Calculated properties

Calculations on a slab model of the tetragonal Hf0.5Zr0.5O2 (101) surface (P42/nmc, free-standing, 3 cation layers) (planes indexed in a 3.6 × 3.6 × 5.2 Å lattice, alternating hafnium and zirconium planes, 2 F replacing oxygen at each of 4 site(s) per 45 Å² per face) with r2SCAN+rVV10 (remark: not checked against measurements; it may have no barrier to the lower form; only metastable) yield an interlayer spacing between cation layers 1 and 2 (numbered from the surface with the higher vacuum level) of 2.972 Å and an interlayer spacing between cation layers 2 and 3 (numbered from the surface with the higher vacuum level) of 2.970 Å. With r2SCAN+rVV10, we obtain for a slab model of the tetragonal ZrO2 (110) surface (P42/nmc, free-standing, 6 cation layers) (reference cell for hkl: 3.6 × 3.6 × 5.2 Å, adsorbate loading per face: 1 HCl per 26 Å²) (remark: not checked against measurements; it may have no barrier to the lower form; sensitive to the arrangement of H; only metastable) an interlayer spacing between cation layers 1 and 2 (numbered from the surface with the higher vacuum level) of 2.486 Å, an interlayer spacing between cation layers 2 and 3 (numbered from the surface with the higher vacuum level) of 2.573 Å, an interlayer spacing between cation layers 3 and 4 (numbered from the surface with the higher vacuum level) of 2.533 Å, an interlayer spacing between cation layers 4 and 5 (numbered from the surface with the higher vacuum level) of 2.628 Å and an interlayer spacing between cation layers 5 and 6 (numbered from the surface with the higher vacuum level) of 2.436 Å. Calculations on a freestanding GeO2 thin film with (001) surfaces and 6 cation layers derived from the orthorhombic α-PbO2-type structure (Pbcn) (planes indexed in a 4.3 × 5.3 × 4.8 Å lattice, (2×1) surface mesh, loading of 5 H2O/46 Å² on each face) with r2SCAN+rVV10 (remark: not checked against measurements) yield an interlayer spacing between cation layers 1 and 2 (numbered from the surface, averaged over both faces) of 2.417 Å, an interlayer spacing between cation layers 2 and 3 (numbered from the surface, averaged over both faces) of 2.382 Å and an interlayer spacing between cation layers 3 and 4 (numbered from the surface, averaged over both faces) of 2.390 Å. Calculations on a slab model of the tetragonal HfO2 (112) surface (P42/nmc, free-standing, 7 cation layers) (3.6 x 3.6 x 5.2 Å reference cell for hkl, uncovered surfaces) with r2SCAN+rVV10 (remark: not checked against measurements) yield an interlayer spacing between cation layers 1 and 2 (numbered from the surface, averaged over both faces) of 1.464 Å, an interlayer spacing between cation layers 2 and 3 (numbered from the surface, averaged over both faces) of 2.083 Å and an interlayer spacing between cation layers 3 and 4 (numbered from the surface, averaged over both faces) of 1.757 Å. With r2SCAN+rVV10, we obtain for an isolated ZnO(0001) slab of 10 cation planes built from the P6_3mc wurtzite phase (2×2 surface unit cell (36 Å²) with 2 each of OH⁻ and H⁺ adsorbed on the positive and negative sides, respectively) (remark: not checked against measurements) an interplanar spacing of cation planes 1 and 2, indexed from the surface the polarization points toward of 2.622 Å, an interplanar spacing of cation planes 2 and 3, indexed from the surface the polarization points toward of 2.601 Å, an interplanar spacing of cation planes 3 and 4, indexed from the surface the polarization points toward of 2.606 Å, an interplanar spacing of cation planes 4 and 5, indexed from the surface the polarization points toward of 2.606 Å, an interplanar spacing of cation planes 5 and 6, indexed from the surface the polarization points toward of 2.607 Å and an interplanar spacing of cation planes 6 and 7, indexed from the surface the polarization points toward of 2.605 Å.